r²SCAN+rVV10 gives tetragonal magnesium hafnium tin nitride Mg2HfSnN4 in I-4 a net magnetic moment of 0.0 μB per atom. r²SCAN+rVV10 gives triclinic zinc tin phosphide Zn3Sn3P4 in P1 a net magnetic moment of 0.0 μB per atom. r²SCAN gives hexagonal lithium vanadium molybdenum nitride Li2VMo3N6 in P63/mcm a net magnetic moment of 0.1 μB per atom. r²SCAN gives hexagonal Y-Mn-Al compound Y4Mn3Al5 in P-6m2 a net magnetic moment of 0.0 μB per atom. r²SCAN gives Co2Ni3B2 in C2/c (remark: the magnetic order is undecided) a net magnetic moment of 0.5 μB per atom. r²SCAN predicts that tetragonal Sc-Ti-Co-Pd compound ScTiCoPd5 in P4/mmm (remark: the magnetic order is undecided) has a net magnetic moment of 0.2 μB per atom. r²SCAN+rVV10 predicts that orthorhombic BaYAuTeSe2 in Cmcm has a net magnetic moment of 0.0 μB per atom. r²SCAN+U predicts that NbV2O6 in P21 has a net magnetic moment of 0.3 μB per atom. HSE predicts that orthorhombic barium yttrium indium antimonide Ba3YInSb4 in Pnnm has a net magnetic moment of 0.0 μB per atom. r²SCAN predicts that monoclinic copper nickel palladium selenide CuNiPd3Se4 in P21 has a net magnetic moment of 0.0 μB per atom. r²SCAN gives monoclinic barium yttrium copper oxide BaYCuO3 in C2/c a net magnetic moment of 0.0 μB per atom. r²SCAN+rVV10 gives trigonal Ag3SbO3 in P-31m a net magnetic moment of 0.0 μB per atom.